LiBaBi (#194) was studied in DFT (r2SCAN), where its ΔH_f equals -1.03 eV/atom.

Within DFT-PBE, Li2Nd2Si3 (Cmcm) is found to have a mass density of 4.62 g/cm³, a formation energy with respect to competing phases of -16 meV/atom and a total density of states (TDOS) at E_F of 0.18 per eV per atom.

Within DFT (r2SCAN), BaPdPb6 (#87) is found to have a mean atomic volume of 32.2 Å^3/atom.

Within DFT (r2SCAN), EuSiF6 (#163) (remark: the magnetic order is undecided) is found to have a maximum atomic magnetic moment μ_max of 6.79 Bohr magnetons, a net magnetization of 0.75 T and a FM stabilisation energy against the most favourable competing order of 0.0 meV per magnetic atom.